Calculated properties

[r2SCAN+rVV10] AlAgCs2As2 (space group Ibam): shear modulus = 15.6 GPa, Young's modulus = 39 GPa
[r2SCAN meta-GGA] V3LiN4 (space group Cmmm), no spin: shear modulus = 196 GPa, Young's modulus = 476 GPa